Within r2SCAN+rVV10, a single Ge adatom on Al(110) is found to have a shortest adatom–Al bond length at the global-minimum site of 2.66 angstrom, an adsorption height at the most stable site, measured from the clean surface's topmost atom of 1.28 angstrom, an atoms-in-molecules (AIM) charge at the lowest-energy site of -1.53 e and an unsigned Hirshfeld spin moment of the adatom in its ground-state adsorption site of 0.00 Bohr magnetons.